r2SCAN+rVV10 gives ZrO2 with the monoclinic P21/c structure, Mg acceptors on 6.25% of the cation sublattice, O-site vacancies (3.12%) providing charge compensation (ε_xx = ε_yy = 0% referred to the polar phase's (001) plane, this phase's own lowest-energy orientation, one SQS realization, Zr30Mg2O62) an average QTAIM atomic charge of Mg of 1.77 e, an average QTAIM atomic charge of Zr of 2.67 e and an average QTAIM atomic charge of O of -1.35 e.
r2SCAN+rVV10 predicts that monoclinic (P21/c) ZrO2 with Mg on 3.12% of the cation sites and compensating vacancies on 1.56% of the O sites (clamped to the polar phase's (001) plane at -2% biaxial strain, in its own lowest orientation, one quasi-random Zr31MgO63 cell) has an average QTAIM atomic charge of Mg of 1.76 e, an average QTAIM atomic charge of Zr of 2.67 e and an average QTAIM atomic charge of O of -1.34 e.
r2SCAN+rVV10 gives tetragonal (P42/nmc) HfO2 with Mg on 3.12% of the cation sites and compensating vacancies on 1.56% of the O sites (clamped to the polar phase's (001) plane at -3% biaxial strain, in its own lowest orientation, one quasi-random Hf31MgO63 cell) (remark: the tetragonal cell is distorted, and is tetragonal only on average) an average QTAIM atomic charge of Mg of 1.77 e, an average QTAIM atomic charge of Hf of 2.73 e and an average QTAIM atomic charge of O of -1.37 e.
r2SCAN+rVV10 predicts that tetragonal (P42/nmc) Hf0.5Zr0.5O2 with Mg on 6.25% of the cation sites and compensating vacancies on 3.12% of the O sites (clamped to the polar phase's (111) plane at +2% biaxial strain, in its own lowest orientation, one quasi-random Hf15Zr15Mg2O62 cell) (remark: the tetragonal cell is distorted, and is tetragonal only on average) has an average QTAIM atomic charge of Mg of 1.77 e, an average QTAIM atomic charge of Hf of 2.72 e, an average QTAIM atomic charge of Zr of 2.69 e and an average QTAIM atomic charge of O of -1.37 e.
r2SCAN+rVV10 predicts that AlN in the wurtzite structure with 25% Mg and 25% Zr cation substitution and sequential dopant filling of adjacent basal planes (no applied stress or strain, modeled with an Al24Mg12Zr12N48 cell) has an average QTAIM atomic charge of Mg of 1.69 e, an average QTAIM atomic charge of Zr of 2.23 e, an average QTAIM atomic charge of Al of 2.49 e and an average QTAIM atomic charge of N of -2.22 e.
r2SCAN+rVV10 gives Hf0.5Zr0.5O2 (polar orthorhombic Pca2₁) doped with Mg on 3.12% of the cation sublattice and charge-balanced by vacancies on 1.56% of O sites ((111) film, in-plane biaxial strain -1%, a single quasi-random Zr16Hf15MgO63 configuration) an average QTAIM atomic charge of Mg of 1.77 e, an average QTAIM atomic charge of Hf of 2.73 e, an average QTAIM atomic charge of Zr of 2.69 e and an average QTAIM atomic charge of O of -1.36 e.